Calculated properties

Within r2SCAN+rVV10 + transition-state theory with a kT/h prefactor, a near-interface Ga dangling bond backed by three N, SiO2 on the polar faces of Al0.25Ga0.75N (0.6 Å into the Al0.25Ga0.75N from interface 1, the metal face, (0001), of Al0.25Ga0.75N against SiO2, total charge 0, reaction: among the atoms of Ga-Cl + H2O, a step that breaks Al-Cl and forms Al-O) (remark: one path at one site in one model; a more direct path may be much lower; may include a change elsewhere in the stack; the reactants have a lower arrangement; not checked against measurements) is found to have a lg k_f at 125 °C, k_f in s⁻¹ of 8.0 and a lg k_f at 400 °C, k_f in s⁻¹ of 10.2.